CaHfIr (P4/nmm) | r2SCAN meta-GGA | bulk modulus: 73 GPa
FeGeMn (P-3m1) | r2SCAN meta-GGA | shear modulus: 56 GPa | Young's modulus: 141 GPa
AlIrO4 (Cmmm) | r2SCAN meta-GGA | largest atomic moment: 0.67 μB | magnetisation: 0.00 T | size of the spin polarisation at Fermi level: 0.00 % | lead of parallel spins over the best other order: -84 meV per magnetic atom
Ba3Ti2O7 (Fmm2) | HSE06 hybrid DFT | volume: 14.3 Å³ per atom
AsCsO6Te (P312), Vac_O^0, μ_O at the O-rich limit | HSE06 hybrid DFT | defect formation energy: 2.03 eV
PtScZn2(001) surface (Pmmn) | r2SCAN meta-GGA | surface energy: 1.39 J/m²
Co7Si16Sb (Fm-3m) | r2SCAN meta-GGA | net moment: 0.00 μB per atom
AgGa2LiTe4 (I-4) | r²SCAN+rVV10 | volume: 29.7 Å³ per atom
InO4Ru (P2_1/c) | HSE06 hybrid DFT | calculated least direct gap: 1.90 eV | calculated band gap with spin-orbit coupling: 1.76 eV
O15Sr5Ta4 (P-3m1) | r²SCAN+rVV10 | net moment: 0.00 μB per atom
BaTe3Zr (Pnma), temperature: 300, doping: 20 | a constant relaxation time in r²SCAN with spin-orbit coupling | Seebeck coefficient with 10²⁰ electrons per cm³ at 300 K from the bands alone: -133 μV/K | Seebeck coefficient with 10²⁰ holes per cm³ at 300 K from the bands alone: 128 μV/K
CaGa2Sb2 (R-3m) | r2SCAN meta-GGA | bulk modulus: 48 GPa